First-principles data

MgAl2SiN4 (I-42m, tetragonal), N vacancy (V_{N}), defect formation energy minimized over growth conditions by r2SCAN with HSE06 band edges => formation energy with Fermi level in mid gap 1.69 eV
HgCd2SeS2 (Cmc21, orthorhombic), Hg-site Li (Li_{Hg}) by DD-RSH-CAM (remark: further charges may be stable) => transition level above valence band (+1/-1) 0.25 eV, transition level below conduction band (+1/-1) 1.55 eV
K3P6N11 (P4132, cubic), N-site S (S_{N}), 12d: 0.12, 0.2, 0.45 by r2SCAN with HSE06 band edges => transition level above valence band (+1/-1) 3.50 eV, transition level below conduction band (+1/-1) 1.90 eV, transition level above valence band (-1/-3) 4.39 eV, transition level below conduction band (-1/-3) 1.00 eV
HgCdS2 (Pna21, orthorhombic), interstitial Cd (Cd_{i}) by r2SCAN+rVV10 with HSE06 band edges (remark: further charges may be stable) => transition level above valence band (+2/+1) 1.29 eV, transition level below conduction band (+2/+1) 0.03 eV, transition level above valence band (+1/0) 1.31 eV, transition level below conduction band (+1/0) 0.01 eV
(110)-oriented TbZn surface (Pm-3m, cubic), terminated by TbZn over TbZn by r²SCAN => outer atoms move out from slab middle (Zn) -0.15 Å, outer atoms move out from slab middle (Tb) 0.00 Å
Ba5SnTe6 (C2/m), interstitial H by HSE06 => transition level above valence band (+1/-1) 1.17 eV, transition level below conduction band (+1/-1) 1.12 eV
Zn2TeS (Cm, monoclinic), Te vacancy (V_{Te}), Wyck. 2a, frac. coords. 0.43 0 0.79 by r2SCAN with HSE06 band edges (remark: further charges may be stable) => transition level above valence band (+2/0) 0.89 eV, transition level below conduction band (+2/0) 1.21 eV
(10-2)-oriented SrP7 surface (P21/c, monoclinic), terminated by Sr over P by r²SCAN => outer atoms move out from slab middle (Sr) -0.25 Å
(100)-oriented In3SbS6 surface (P21/m, monoclinic), terminated by 2 S over In, from the bulk band edges by r2SCAN+rVV10 => electron affinity 3.85 eV
cuprite Cu2O, Cu-site Mg neighboring a H interstitial (Mg_{Cu}–H_{i}) by HSE06 (remark: the host may rearrange around Mg_Cu–H_i(+1)) => net spin moment (charge +1) 1 μB
rutile SnO2, Co diffusing interstitially, charge state +2, unpaired electrons: 3 by CCSD(T) embedded in RPA+ (remark: this method missed its lab check) => migration barrier (along [0 0 1]) 0.26 eV
Hf3Al4C6 (R-3m), (10-17) surface, ending in Al over C and C by r²SCAN => outer atoms move out from slab middle (Al) -0.21 Å
α-ThSi2-type LaGe2 (I41/amd), neutral La vacancy, La-rich by r²SCAN => formation energy 3.95 eV
(010)-oriented HgCdTe2 surface (Pmn21, orthorhombic), terminated by CdTe over CdTe, from the bulk band edges by r2SCAN+rVV10 => ionization energy 5.31 eV
Fe5Al2Si (I4/mmm), (101) surface, ending in half a plane of Fe over Fe and Al by r²SCAN => tensile surface stress averaged over directions 1.5 N/m
monoclinic HfO2 (P21/c, monoclinic), Hf-site Sr neighboring a Cu interstitial (Sr_{Hf}–Cu_{i}) by HSE06 => net spin moment (charge +2) 1 μB, net spin moment (charge +1) 0 μB, net spin moment (charge 0) 1 μB, net spin moment (charge -1) 0 μB